First-principles data

VWIrCu (Pmmm) by HSE06 hybrid DFT (remark: without LO-TO splitting) → highest zone-center phonon 286 cm-1